Simulation summary

r²SCAN predicts that rhombohedral RbAlAsH (R3m) has a heat of formation of -0.58 eV/atom.